Computed values

La4Te2SeS5 (space group #1) by DFT (PBEsol) -> energy of mixing from La4Se3S5 and La4Te3S5 in the P1 structure 17.25 meV/atom